Calculated properties

r2SCAN+U gives Ca6Ni5O15 (P21) a vibrational Helmholtz free energy at 50 K of 67 meV per atom, a vibrational Helmholtz free energy at 100 K of 66 meV per atom, a vibrational Helmholtz free energy at 200 K of 58 meV per atom, a vibrational Helmholtz free energy at 298 K of 43 meV per atom, a vibrational Helmholtz free energy at 600 K of -38 meV per atom and a vibrational Helmholtz free energy at 1000 K of -202 meV per atom.